At the vdW-DF-C09 level, WMo$_3$S$_8$ [Imm2] (-1% biaxial strain in the (010) plane) shows a directionally averaged hole effective mass (harmonic mean) of 0.737 m_e.
At the DFT-r2SCAN level, SrGa$_2$HfO$_6$ [Imm2] (remark: doubtful) shows a directionally averaged hole effective mass (harmonic mean) of 1.607 m_e.
At the DFT-PBEsol level, HfZr$_3$O$_8$ [R$\bar{3}$m] shows a directionally averaged hole effective mass (harmonic mean) of 0.703 m_e.
According to DFT-PBE, Fe$_2$Ga$_3$Al$_3$ [P2/m] (+1.5% biaxial strain in the (001) plane) (remark: doubtful) has a directionally averaged hole effective mass (harmonic mean) of 1.253 m_e.
According to PBE+D3(BJ), Ga2SeS [P63mc] has a directionally averaged hole effective mass (harmonic mean) of 0.321 m_e.
At the DFT-PBEsol level, Zn$_2$SnSiO$_6$ [R3] (+2.4% biaxial strain in the (0001) plane, other dimensions held) shows a directionally averaged hole effective mass (harmonic mean) of 2.961 m_e, an energy relative to the unstrained structure of 15.90 meV/atom and an average of the two in-plane principal stresses (tension taken as positive) of 10.22 GPa.
According to DFT-PBE, Ba$_2$Hf$_2$N$_3$Cl$_3$ [P$\bar{4}$m2] (remark: doubtful: the gap is so narrow that the bands may be inverted) has a directionally averaged hole effective mass (harmonic mean) of 0.600 m_e.
According to PBE+D3(BJ), kyawthuite (bismuth antimonate) (remark: doubtful) has a directionally averaged hole effective mass (harmonic mean) of 2.874 m_e.
At the DFT-PBEsol level, PbSi$_2$C$_3$ [P6$_3$mc] shows a directionally averaged hole effective mass (harmonic mean) of 0.503 m_e.
According to PBE+D3(BJ), HfPtS$_2$Se$_2$ [Pm] (+2.25% shear strain between [010] and [100]) has a directionally averaged hole effective mass (harmonic mean) of 0.633 m_e, an energy relative to the unstrained structure of 0.497 meV/atom and a σ$_{shear}$ of 0.343 GPa.
According to DFT-PBE, K2NiF4-type Sr$_2$MnO$_4$ (+1.6% biaxial strain in the (001) plane, other dimensions held) has a directionally averaged hole effective mass (harmonic mean) of 2.203 m_e, a maximum site-projected spin moment of 2.627 Bohr magnetons, an energy relative to the unstrained structure of 5.506 meV/atom and an average of the two in-plane principal stresses (tension taken as positive) of 4.353 GPa. In experiments on unstrained Sr2MnO4 (K2NiF4 type, I4/mmm), the ordered moment is 2.42 μB (for Mn, along c, neutron diffraction).
According to rev-vdW-DF2, Ge$_4$SSe$_3$ [Pm] (-0.8% biaxial strain in the (001) plane) has a directionally averaged hole effective mass (harmonic mean) of 0.368 m_e, an energy relative to the unstrained structure of 1.029 meV/atom and an average of the two in-plane principal stresses (tension taken as positive) of -0.820 GPa.